isolated neutral Se–Sb atom pair, lowest electronic state found, relative to the separate atoms by scalar-relativistic MP2 (remark: not checked against measurements) -> two-body interaction energy at 2.2 Å separation -2.423 eV
an O vacancy in amorphous InGaZnO4 of low density (5.53 g/cm³), 168-atom sample no. 5, Fermi level at the conduction band minimum, against ½O2 by DD-PBE0 (remark: a learned potential made the glass; not checked against measurements; corrected for the glass's own relaxation) -> site-minimum formation energy, charge +2 3.59 eV
gas-phase dissociative electron attachment e⁻ + Mo(EtCp)2H → Mo(EtCp)2⁻ + H by B2GP-PLYP-D3(BJ)//ωB97X-D3(BJ) (remark: not checked against measurements) -> thermochemical onset at 0 K 1.93 eV
amorphous 3:1:2 indium-gallium-zinc oxide, O atom (bonded to 1 In, 1 Ga and 2 Zn; 3.72 Å from the defect) at interstitial H (charge -1; as a hydroxyl; nearest metals Ga at 2.5 Å, In at 2.8 Å, Zn at 2.8 Å, Zn at 3.2 Å and Ga at 3.3 Å) by HSE06 on r2SCAN geometries (remark: such values missed their lab check; a learned potential made the glass; it may ionize in a larger cell; metals trap two of the electrons, and in HSE06 such forms are almost never as stable as charge +1; the sign means little, as η is near 1) -> C_Q (e²qQ/h) of ¹⁷O -1.91 MHz
β-Si3N4(0001) with surface densities of 6.0 nm⁻² for NH2 and 6.0 nm⁻² for NH, band of the symmetric N-H stretch of NH2 bonded to Si (one mode per cell) at the reacting site after the step N-H* + MoF6 → N-MoF5* + HF, 1.5 nm² cell by r2SCAN+rVV10 (remark: the product may have lower forms) -> average length of the bonds undergoing the stretching vibration 1.012 Å, Cartesian harmonic force constant k coupling the two atoms along their bond 41.7 eV/Å²
gas-phase dissociative ionization e⁻ + Nb(NtBu)(NEt2)3 → Nb(NEt2)3 + NtBu⁺ (rearranged) + 2 e⁻ by B2GP-PLYP-D3(BJ)//ωB97X-D3(BJ) (remark: not checked against measurements) -> thermochemical onset at 0 K 12.14 eV
SiCl2SiCl3 on the silicon-terminated PtSi(011) surface, Miller index referred to axes b < a < c by r2SCAN+rVV10//rev-vdW-DF2 (remark: the same calculation in rev-vdW-DF2 missed its lab check) -> formation energy referenced to gas-phase HCl, SiH4 and H2 -5.55 eV
gas-phase dissociation InMe3(NHMe2) → InMe2(NHMe2) + CH3 by B2GP-PLYP-D3(BJ)//ωB97X-D3(BJ) (remark: not checked against measurements) -> BDE at 0 K 2.80 eV
α-cristobalite SiO2(101) with 4.9 Q3 silanols (single Si-OH) per nm², reaction O-SiH2(NHtBu)* → O-SiH2(NH2)* + Me2C=CH2 (alkene elimination; following O-H* + SiH2(NHtBu)2 → O-SiH2(NHtBu)* + tBuNH2; the grafted Si is bonded to one O of the surface), 1.63 nm² cell by r2SCAN+rVV10 -> zero-point vibrational energy correction to the barrier height -0.14 eV, ΔZPE of reaction (to separated products) -0.05 eV
pseudomorphic Cu on Fe(110), 3 monolayers by r2SCAN+rVV10 -> vacuum level relative to the Fermi level 4.78 eV, nearest-neighbour distance between first-layer atoms and substrate Fe atoms 2.49 Å, first-layer Bader charge per atom -0.10 e, magnitude of the Hirshfeld spin moment per top-layer atom 0.01 μB, d-band centre of the outermost atomic layer, referenced to the Fermi energy -2.54 eV
SiBr2I2 adsorbed on Si-terminated TaSi2(10-12) by rev-vdW-DF2 -> vibrational zero-point energy change accompanying adsorption 0.01 eV, net adsorbate charge (Bader partitioning of the electron density) -0.04 e, work function shift on adsorption at 1 adsorbate per 1.53 nm² -0.43 eV, highest harmonic vibrational frequency of the adsorbate 451 1/cm
polar o-ZrO2 with 3.12% of the cations replaced by Te, stress-free, one quasi-random Zr31TeO64 cell, uniform polarization reversal with the polar and spacer layers swapping roles by r2SCAN meta-GGA (remark: the same calculation in r2SCAN+rVV10 missed its lab check; another path to the same state is lower; real films switch at far lower fields) -> forward intrinsic coercive field (maximum-slope estimate from the switching path) 14.1 MV/cm, intrinsic coercive field for backward switching, from the steepest slope of the energy path 14.1 MV/cm